First-principles data

sodium phosphanide (space group No. 63) | r2SCAN meta-GGA | volume: 18.2 Å³ per atom
SrGdBi (space group No. 139) | r2SCAN+rVV10 | bulk modulus: 40 GPa